* Hf3AlN in Cmcm, Mg_Hf (15-fold site), site fraction 1/18: DFT-HSE06 substitution energy 1.76 eV